orthorhombic Y2W3O12 in Pbcn / r²SCAN / ΔEf -2.85 eV/atom; vs experiment: formation enthalpy = -2.89 eV/atom
Ti5Tl in Cmmm / r²SCAN / G 50 GPa / Young's modulus of elasticity 131 GPa
Y2Mo4O15 in P21/c / HSE / theoretical smallest direct gap 4.86 eV
Magnéli phase V5O9 / r²SCAN / r²SCAN fraction of the positive part of CTE(300 K) compensated by modes with γi < 0 0.00 % / fully quasi-harmonic mean linear thermal expansivity at T = 300 K computed with r2SCAN 7.0 10⁻⁶/K / thermoelastic relaxation strength at 300 K (r2SCAN) 8.00 parts per thousand
LuSc(BO3)2 in R-3 / Boltzmann equation in the hybrid HSE06 / proportion of lattice thermal conductivity due to interband phonon tunnelling at 300 K (Boltzmann transport, HSE06) 2.99 % / ratio of maximum to minimum directional lattice thermal conductivity at 300 K from the Boltzmann transport equation with HSE06 1.23 / HSE06 Boltzmann-transport lattice thermal conductivity κl along the poorest-conducting direction at 300 K 8.30 W m⁻¹ K⁻¹ / HSE06 average phonon linewidth-to-frequency ratio at 300 K 1.5 % / average κL at 300 K (HSE06, BTE) 9.59 W m⁻¹ K⁻¹
Pd4Au3Ga in P4/mmm / r2SCAN+rVV10 / mass per unit volume 14.48 g/cm³ / energy relative to the most stable decomposition products 26 meV atom⁻¹ / E_coh 4.32 eV/atom / density of states at the Fermi level 0.27 per eV per atom
SrMg5Sn2 in Immm / r²SCAN / magnetization M 0.00 μ_B/atom
ζ-Nb2O5 / r2SCANh / theoretical smallest direct gap 4.06 eV / theoretical band gap with SOC 3.92 eV / mass per unit volume 5.27 g/cm³ / energy relative to the most stable decomposition products -78 meV atom⁻¹; vs experiment: density = 5.29 g/cm³ (B, X-ray); Nb2O5 (U3O8 type): band gap = 3.3 eV; Nb2O5 (orthorhombic, Pbam): band gap = 3.5 eV
CdZnGe2P4 in I-4 / r2SCAN's bands fitted to HSE06's (with spin-orbit coupling) / band gap used in the calculation (HSE06 with spin-orbit coupling) 1.83 eV
BaMg5Sb4 in P-3m1 / r2SCAN+rVV10 / magnetization M 0.00 μ_B/atom
CsSrHg4 in P6/mmm / r²SCAN / ΔEf -0.42 eV/atom
Pd2RhTe2 in Ibam, (010) face / r2SCAN+rVV10 / specific surface energy 0.71 J m-2
YRh3C in Pm-3m / r²SCAN / ΔEf -0.55 eV/atom
BeAl2SiN4 in Pc / TASK / theoretical bandgap 6.61 eV
Ti5AlSb2 in I4/mcm / r2SCAN, for the best-conducting or the mean polarisation (remark: above a zero of ε1 at 1.68 eV that is too damped to count) / energy ħω_pl of the lowest plasma resonance (highest-conductivity or mean polarisation) 17.73 eV
CdZnTe2 in I-42d / strained cells' levels (r2SCAN, without spin-orbit coupling) / deformation potential E_def of the valence band 2.1 eV